First-principles data

compound & space group & method & cell length a [angstrom] & lattice constant c [angstrom] & calculated density [g/cm^3] & average nearest-neighbor distance ⟨d$_{NN}$⟩ [angstrom] & minimum first-shell coordination distance d$_{min}$ of P [angstrom] & d$_{max}$ from P to its first coordination shell [angstrom] & experiment \\
\hline
silicon diphosphate & P6$_{3}$/m & PBEsol & 4.739 & 12.05 & 2.862 & 1.550 & 1.521 & 1.569 & SiP2O7 (AIII, monoclinic, P21/c): density = 3.046 g/cm³ (single crystal, X-ray density, X-ray diffraction) \\